Computed values

r2SCAN gives Σ3 (111)[11̄0] symmetric tilt grain-boundary diffusion of the substitutional Zr–vacancy pair, vacancy on Ru sites, in CsCl-type RuAl (remark: not checked against measurements; the defect's lowest form includes an antisite, and might come apart) an energy of the defect at the boundary minus that of the same defect in bulk RuAl of -1.39 eV. PBEsol predicts that diffusion of the interstitial N along the coincidence interface of RuAl(110) with N-terminated TiN(111) (commensurate 13:21 interface supercell, rotated 11.3°, TiN strained 1.7%/-1.2%) (remark: the same calculation in r2SCAN missed its lab check; an idealized interface) has an energy of the defect at the boundary minus that of the same defect in bulk RuAl of -0.25 eV.